{"formula": "rhombohedral chromium oxide Cr2O3", "sg": "R-3c", "measured": "density 5.2 g/cm³ (hexagonal), cohesive energy 2680.4 kJ/mol (standard enthalpy of atomisation at 298 K)", "xc": "r2SCAN meta-GGA", "calculated density [g/cm3]": 5.24, "decomposition energy (negative if stable) [meV per atom]": -154, "cohesive energy [eV per atom]": 5.53}
{"formula": "FeOCl-type BrNTi", "xc": "r²SCAN+rVV10", "bulk modulus B [GPa]": 49}